First-principles data

Ga6CrLaSc (space group F-43m), using the SmLaCrGa6 cell parameters
functional: DFT-r2SCAN
DOS near EF (about ±0.2 eV): 0.402 states/eV per atom
near-EF spin polarization: -2.19 %
largest on-site spin moment: 3.023 Bohr magnetons

Pt3Co3Fe2 (space group P-4m2)
functional: DFT-r2SCAN
DOS near EF (about ±0.2 eV): 0.614 states/eV per atom
near-EF spin polarization: -52.51 %
largest on-site spin moment: 3.287 Bohr magnetons

SnNi2 (space group P63/mmc), at 10 gigapascals
functional: DFT (LDA)
DOS near EF (about ±0.2 eV): 0.561 states/eV per atom

ReMoTe4 (space group P-6m2)
functional: DFT (LDA)
DOS near EF (about ±0.2 eV): 0.659 states/eV per atom
largest on-site spin moment: 0.034 Bohr magnetons